Calculated properties

interstitial O near the interface of amorphous HfO2 on amorphous InGaZnO4 (0.5 Å into the amorphous HfO2 from interface 1, bonded to 1 O + 1 Zn at charge +2, bonded to 1 Hf + 1 In + 1 Zn at charge -2) was studied in TASK (remark: one site in one model; shallow levels aren't counted; includes a wider rearrangement of the stack; the defect moves or rebonds away from this site; its depth differs with its charge), where its energetically favored charge state with the Fermi level at the top of the valence band of amorphous InGaZnO4 equals 0.00 e and its equilibrium charge state at E_F = E_C in a-InGaZnO4 equals -2 e.